Q: What does r2SCAN with half a core hole give for an O atom (neighbours Ga at 1.82 Å (which has 5 O), Ga at 1.97 Å (5 O), In at 2.09 Å (5 O)) in amorphous indium gallium oxide with an atomic In:Ga ratio of 1:2 (pristine structure from quench run 5, 1 eV line broadening, absolute energy scale set by the measured peak of ZnO) (remark: such values missed their lab check; a learned potential made the glass)?
A: The O K-edge absorption threshold (taken at a cross-section of 0.25 Mb) is 531.53 eV, the O K-edge XAS centroid (528–548 eV) is 539.45 eV, the energy position of peak 1 of 3 in the O K-edge X-ray absorption near-edge structure is 533.2 eV, the photon energy of O K-edge absorption peak 2 of 3 is 536.1 eV and the hν at O K-edge XAS peak 3 of 3 is 540.2 eV.

Q: What does LAK with a full core hole on r2SCAN geometries give for an O atom (of a hydroxyl; neighbours Ga at 1.89 Å (which has 5 O), In at 2.10 Å (6 O), Zn at 2.27 Å (5 O); H at 0.990 Å; 0.99 Å from the defect) at interstitial H (charge +1; as a hydroxyl; nearest metals Ga at 2.4 Å, Ga at 2.5 Å, Ga at 2.6 Å, In at 2.8 Å and Zn at 2.8 Å) in In-Ga-Zn oxide (amorphous, 2:3:1 metal atomic ratio) (broadening = 1 eV, energy calibrated to expt. ZnO peak) (remark: such values missed their lab check; a learned potential made the glass)?
A: The O K-edge absorption threshold (taken at a cross-section of 0.25 Mb) is 533.95 eV, the O K-edge XAS centroid (528–548 eV) is 540.07 eV, the energy position of peak 1 of 2 in the O K-edge X-ray absorption near-edge structure is 536.5 eV and the photon energy of O K-edge absorption peak 2 of 2 is 539.9 eV.